r2SCAN+U run on CaMgFe₂Ti₂(PO₄)₆ (space group R3) finished: G-modulus = 61 GPa, modulus of elasticity = 159 GPa
r2SCAN run on Sc5C (space group R-3m) finished: G-modulus = 38 GPa, modulus of elasticity = 96 GPa